{"compound": "CaPdSb", "space_group": "P-6m2, #187", "method": "r²SCAN", "unscreened Drude plasma energy [eV]": 5.06, "smallest eigenvalue of the unscreened plasma frequency tensor [eV]": 4.53, "lowest-energy plasmon [eV]": 1.67, "width of the transparent region above the plasmon frequency [eV]": 0.22, "percentage of solar radiation absorbed by an opaque slab [%]": 45, "daylight transmittance of a 10 nm film [%]": 31}
{"compound": "Nb14MoZn", "space_group": "P4/mmm, #123", "method": "r²SCAN", "unscreened Drude plasma energy [eV]": 5.41, "smallest eigenvalue of the unscreened plasma frequency tensor [eV]": 5.32, "lowest-energy plasmon [eV]": 11.83, "Q_LSP (−ε′/ε″) at 633 nm": 0.52, "percentage of solar radiation absorbed by an opaque slab [%]": 30, "daylight transmittance of a 10 nm film [%]": 19}
{"compound": "Sr2NiAgAs4", "space_group": "Amm2, #38", "method": "r²SCAN", "unscreened Drude plasma energy [eV]": 4.45, "smallest eigenvalue of the unscreened plasma frequency tensor [eV]": 2.10, "lowest-energy plasmon [eV]": 13.63, "Q_LSP (−ε′/ε″) at 633 nm": 0.07, "percentage of solar radiation absorbed by an opaque slab [%]": 47, "daylight transmittance of a 10 nm film [%]": 46}
{"compound": "Sr2Au3ZnAl4", "space_group": "P-4m2", "method": "r²SCAN", "unscreened Drude plasma energy [eV]": 5.17, "smallest eigenvalue of the unscreened plasma frequency tensor [eV]": 3.72, "lowest-energy plasmon [eV]": 12.19, "Q_LSP (−ε′/ε″) at 633 nm": 0.63, "percentage of solar radiation absorbed by an opaque slab [%]": 32, "daylight transmittance of a 10 nm film [%]": 30}
{"compound": "CaCoRuP2", "space_group": "I-4m2, #119", "method": "r²SCAN", "unscreened Drude plasma energy [eV]": 4.18, "smallest eigenvalue of the unscreened plasma frequency tensor [eV]": 4.06, "lowest-energy plasmon [eV]": 19.45, "percentage of solar radiation absorbed by an opaque slab [%]": 48, "daylight transmittance of a 10 nm film [%]": 28, "width of the photon-energy range with hyperbolic dispersion [eV]": 0.00}
{"compound": "GdTcRhSi2", "space_group": "I-4m2", "method": "r²SCAN", "unscreened Drude plasma energy [eV]": 3.99, "smallest eigenvalue of the unscreened plasma frequency tensor [eV]": 3.72, "lowest-energy plasmon [eV]": 17.47, "percentage of solar radiation absorbed by an opaque slab [%]": 49, "daylight transmittance of a 10 nm film [%]": 27, "width of the photon-energy range with hyperbolic dispersion [eV]": 0.00}
{"compound": "Ba2Au5Ga5", "space_group": "Amm2, #38", "method": "r²SCAN", "unscreened Drude plasma energy [eV]": 3.19, "smallest eigenvalue of the unscreened plasma frequency tensor [eV]": 3.03, "lowest-energy plasmon [eV]": 11.22, "Q_LSP (−ε′/ε″) at 633 nm": 0.16, "percentage of solar radiation absorbed by an opaque slab [%]": 39, "daylight transmittance of a 10 nm film [%]": 20}
{"compound": "Ni6Zn5Al", "space_group": "P2/m, #10", "method": "r²SCAN", "unscreened Drude plasma energy [eV]": 6.22, "smallest eigenvalue of the unscreened plasma frequency tensor [eV]": 5.17, "lowest-energy plasmon [eV]": 15.24, "Q_LSP (−ε′/ε″) at 633 nm": 0.62, "percentage of solar radiation absorbed by an opaque slab [%]": 37, "daylight transmittance of a 10 nm film [%]": 37}